Calculated properties

- a-Ti₀.₃₃Si₀.₆₇/Si (contact sample 1, dopant: Ga_Si, plane 2, site 1, NN: 4 Si): r2SCAN (VASP, relaxed) segregation energy from the bulk -0.626 eV, shift of the electron barrier 0.201 eV, volume added by the dopant 0.293 Å³
- a-Ti₀.₅₀Si₀.₅₀/Si (contact sample 2, dopant: In_Si, plane 5, site 1, NN: 4 Si): r2SCAN (VASP, relaxed) segregation energy from the bulk -0.493 eV, shift of the electron barrier 0.718 eV, volume added by the dopant 7.32 Å³
- P substituting for Si in atomic layer 2 of the interface between amorphous Ni₀.₅₀Si₀.₅₀ and Si (site 4, coordinated by 1 Ni and 4 Si, sample 2): PET-MAD (a learned potential, unrelaxed) segregation energy from the bulk -0.153 eV
- S for Si in plane 1 (site 2, with 2 Ti, 2 Ge and 1 Si as neighbours) at a contact of amorphous Ti0.50(Si,Ge)0.50 on Si0.5Ge0.5, sample 16: PET-MAD (a learned potential, unrelaxed) segregation energy from the bulk -1.50 eV
- Si₀.₅Ge₀.₅ contacted by amorphous Ti₀.₅₀(Si,Ge)0.50 with antimony substituted for germanium at site 20 of the film (adjacent to 7 Ti, 1 Ge and 1 Si, wide sample 6): r2SCAN (VASP, relaxed, force limit: 0.01, spin orbit: False) segregation energy from the bulk -0.555 eV, shift of the electron barrier -0.00385 eV, volume added by the dopant 5.90 Å³
- a-Pt₀.₅₀Si₀.₅₀/Si (contact sample 2, dopant: Sb_Si, plane 2, site 4, NN: 4 Si): PET-MAD (a learned potential, unrelaxed) segregation energy from the bulk -0.301 eV
- B for Si in the film (site 1, with 1 Ti, 3 Ge and 1 Si as neighbours) at a contact of amorphous Ti0.50(Si,Ge)0.50 on Si0.5Ge0.5, sample 18: HSE06 + SOC segregation energy from the bulk -0.0707 eV, shift of the electron barrier 0.119 eV
- amorphous Ti₀.₅₀Si₀.₅₀ contact on Si (wide sample 3) with P in place of the Si atom at site 1 in the film (adjacent to 2 Ti and 3 Si): PET-MAD (a learned potential, unrelaxed) segregation energy from the bulk -0.406 eV
- Ga_Si at film site 11 (coordinated by 7 Ti and 2 Si) of the a-Ti₀.₅₀(Si,Ge)0.50/Si₀.₅Ge₀.₅ contact (sample 7): HSE06 + SOC segregation energy from the bulk -0.352 eV, shift of the electron barrier 0.0148 eV
- In for Ge in plane 1 (site 3, with 3 Ti, 1 Ge and 2 Si as neighbours) at a contact of amorphous Ti0.62(Si,Ge)0.38 on Si0.5Ge0.5, sample 3: PET-MAD (a learned potential, unrelaxed) segregation energy from the bulk 0.181 eV
- a-Ti₀.₃₃Si₀.₆₇/Si (contact sample 4, dopant: B_Si, plane 5, site 4, NN: 4 Si): HSE06 + SOC segregation energy from the bulk -0.18 eV, shift of the electron barrier 1.29 eV
- Al for Ge in plane 1 (site 4, with 2 Ni and 2 Ge as neighbours) at a contact of amorphous Ni0.50Ge0.50 on Ge, sample 3: HSE06 + SOC segregation energy from the bulk -0.465 eV, shift of the electron barrier 0.176 eV